## LiGd4H3Br8 (Pm), U: 5, valence: 3
r²SCAN+U, with Gd³⁺ and U = 5 eV results
top of the occupied 4f states (r2SCAN+U): -9.6 eV
bottom of the unoccupied 4f states (r2SCAN+U): 1.9 eV

## Gd3In5O12 (P-3m1), U: 5, valence: 3
r²SCAN+U, with Gd³⁺ and U = 5 eV results
top of the occupied 4f states (r2SCAN+U): -4.6 eV
bottom of the unoccupied 4f states (r2SCAN+U): 7.2 eV